{"compound": "tellurium-I", "system": "(0001)-plane biaxial strain: +2%", "method": "r2SCAN", "electron effective mass [electron masses]": 0.13, "observed": "unstrained Te (P3121): electron mass = 0.08 m_e"}
{"compound": "Lu₃Fe₁₃C₂", "space_group": "#191", "method": "PBE", "formation energy [eV per atom]": -0.1}
{"compound": "ScInN2", "space_group": "C2/m", "system": "+1% biaxial strain in the (001) plane", "method": "PBEsol", "energy relative to the unstrained cell [meV/atom]": 2.379, "mean in-plane stress, positive in tension [GPa]": 3.306}
{"compound": "Sn₄Ge₇Si", "space_group": "#156", "system": "+0.75% shear deformation between [0001] and [11-20]", "method": "r2SCAN", "mean distance to the nearest neighbour [Å]": 2.525, "shortest distance from Sn to its first shell of neighbours [Å]": 2.587, "longest distance from Sn to its first shell of neighbours [Å]": 2.836}